Computed values

At the a learned potential, harmonic, on a structure that the potential relaxed and DFT didn't level, Ag2AsSe3 in Imm2 shows a lowest optical phonon at Γ (negative if imaginary) by a learned potential of 32 cm⁻¹, a highest phonon at Γ without the LO shift by a learned potential of 278 cm⁻¹, a lowest phonon among the waves that double the cell (negative if imaginary) by a learned potential of -41 cm⁻¹, a most imaginary phonon (negative, or 0 if there is none) by a learned potential of -41 cm⁻¹ and a top of the phonon spectrum by a learned potential of 290 cm⁻¹.
According to DFT-r2SCAN, L12 MnZn3 has a net moment of 0.00 μB/atom.
According to PET-MAD scaled to r2SCAN, in a cluster expansion on structures that the potential relaxed and DFT didn't, SrMgZnSn2 in P4/nmm (pair: Mg Zn) (remark: or higher) has a temperature of full disorder by a learned potential's cluster expansion, scaled to DFT of 4000 K.
At the r2SCAN+U level, a (01-12)-oriented TbFeO3 surface in R-3 shows a surface energy of 1.09 J/m2.